DFT results

| crystal | symmetry | system | method | remark | rigid ΔW_sep per Al atom (doped minus pure crystal) [eV] | critical cleavage stress σc for rigid separation [GPa] | relative change in peak traction with respect to the pure crystal [%] |
|---|---|---|---|---|---|---|---|
| Fe | Im3̄m | (100) cleavage with Al replacing Fe atoms at the fracture plane, aluminum sheet concentration 3.22/nm², equivalent to 1 in every 4 primitive planar cells, neutral supercell, split at an interlayer distance of 1.39 Å | DFT-PBEsol | not checked against measurements | -0.91 | 37.4 | -8.8 |